Calculated properties

Formula  Symmetry  Theory  Result
Zr6Ta3IrRh2  Cmmm, No. 65  LDA  theoretical E_gap 0.00 eV
Al3Au2Zn  P4/mmm, No. 123  v2-sregTM  DOS near E_F (about ±0.2 eV) 0.273 states/eV per atom